First-principles data

Calculations on C5O10Rb4 (space group P2/m) (gap: HSE06, wavelength: 589, thickness: 500) with r2SCAN with independent particles and HSE06's gap, where absorption reaches 1 per μm (remark: by direct transitions alone, 1.48 eV above the indirect gap) yield a photon energy at which absorption reaches 1 per μm of 6.14 eV.
With r2SCAN+rVV10 with independent particles and HSE06's gap, where absorption reaches 1 per μm, we obtain for Hg2P2Se6 (space group C2/c) (gap: HSE06, wavelength: 589, thickness: 500) (remark: by direct transitions alone, 0.15 eV above the indirect gap) a photon energy at which absorption reaches 1 per μm of 2.05 eV.